Crystal & Symmetry & System & Functional & Result \\
\hline
Ta2NbC3 & P-3m1 & (10-10) surface, 8.2 Å film & r2SCAN & work function 4.24 eV \\
InGaBi2 & R-3m & (11-20) surface, 4.3 Å film & PW91 & calculated band gap 0.00 eV \\